- Sn2GePb [C2/m, monoclinic]: PBEsol length of lattice vector a 7.786 Å, lattice parameter b 4.510 Å, c 15.31 Å, density 6.484 g/cm3, mean nearest-neighbour distance 2.736 Å, average distance from Pb to its 4 nearest neighbors 2.919 Å
- AgAu5 [Amm2, orthorhombic], O_i× center, 36-atom simulation cell: HSE12 density of states within about 0.4 eV of the Fermi energy 0.235 states/eV per atom